- AgCuMnF6 [P42nm]: PBE+U volume 13.4 Å³/atom
- rhombohedral lithium indate [#166], -0.75% uniaxial strain along [0001]: PET-OMAD-S (machine-learned potential) volume 10.8 Å³/atom
- ZnSnO3 [R32], +2.4% biaxial strain in the (0001) plane: PBE mean in-plane stress, positive in tension 6.918 GPa
- LiTaS3 [R3c]: PET-OMAD-S+D3(BJ) (machine-learned potential) energy of formation -1.11 eV/atom
- LaYTe6, isolated sheet, +0.75% biaxial strain in its plane: PBEsol work function 4.99 eV
- tetragonal SnPbSi6 [#111]: LDA volume 23.2 Å³/atom
- rhombohedral ordered Mg0.5Cd0.5Se [#160]: PBEsol calculated smallest direct gap 1.244 eV
- rhombohedral CaSrNF [#160]: SevenNet-0 (machine-learned potential) lowest optical phonon at the zone centre (negative if imaginary) 116.5 cm⁻¹
- monoclinic GaB3N2P2 [#8], -2% biaxial strain in the (001) plane: PBE+D3(BJ) volume 10.6 Å³/atom
- trigonal VSeTe [#156]: PBE+D3(BJ) density 6.669 g/cm³, mean distance to the nearest neighbour 2.566 Å, lattice constant a 3.425 Å, lattice constant c 25.25 Å, mean distance from the V site to its 6 nearest neighbours 2.584 Å
- orthorhombic ScYAl2O6 [#44]: PBE lowest optical phonon at the zone centre (negative if imaginary) -74.70 cm⁻¹
- Zn2SSe [P3m1]: Stillinger-Weber (force field) volume 21.4 Å³/atom
- RuNiAl2 [P4/mmm]: PBEsol elastic constant C13 125.8 GPa, elastic constant C33 336.1 GPa, elastic constant C44 116.1 GPa
- trigonal ordered In0.75Ga0.25Se0.75S0.25 [#156]: r²SCAN+D4 mean electron mass 0.12 m_e
- hexagonal Re6IrPd [#187]: SevenNet-l3i5 (machine-learned potential) (remark: without LO-TO splitting) top optical phonon 221 cm-1
- tetragonal Sr2CaTi2O7 [#107], +2.25% biaxial strain in the (100) plane: revPBE hole mass (harmonic mean over directions) 1.504 m_e